{"compound": "uncharged 180° domain wall in an SnS-type monolayer of Ge2STe (Ge and S above, Ge and Te below)", "system": "started on a row with a lower metal, two walls per 6 cells", "method": "LDA", "remark": "not checked against measurements; the wall may be at a saddle, and functionals differ widely", "domain-wall energy per unit length (negative when stripes are favoured) [meV/Å]": 48.75, "ratio of the peak polar displacement between domain walls to that of the monodomain layer": 0.88}